Simulation summary

| crystal | symmetry | functional | result | experiment |
|---|---|---|---|---|
| vacancy-ordered double perovskite rubidium hexabromoplatinate(IV) | Fm-3m | r2SCAN+rVV10 | density-of-states mass of the electrons 0.98 mₑ; electron mass in the lightest direction 0.49 mₑ; electron mass in the heaviest direction 0.49 mₑ; electrons' distance to the next band at their edge 1.25 eV; density-of-states mass of the holes 5.67 mₑ; hole mass in the lightest direction 1.44 mₑ | - |
| potassium sulfocyanate (KSCN) | Ima2 | PBEsol | density 1.86 g/cm³ | KSCN (orthorhombic, Pbcm): density 1.89 g/cm³ |
| BaAgGe3 | I4mm | r²SCAN | density 6.67 g/cm³; energy above competing phases 46 meV/atom; cohesive energy 3.65 eV/atom; states at Fermi level 0.22 per eV per atom | - |
| Th3ScPb3Bi | P3m1 | r²SCAN | formation energy -0.47 eV per atom | - |
| KAcO2 | I41/amd | r2SCAN, of the electrons alone, at long wavelengths | refractive index 1.871; birefringence 0.032 | - |
| PaNi2 | Fd-3m | r²SCAN | density 13.10 g/cm³; energy above competing phases 50 meV/atom; cohesive energy 5.55 eV/atom; states at Fermi level 1.47 per eV per atom | - |
| Sc6CoTe2 | P-62m | r2SCAN+rVV10 | volume 21.4 Å³ per atom | - |
| K2Li2Th3P4 | P-3m1 | r2SCAN+rVV10 | volume 26.8 Å³ per atom | - |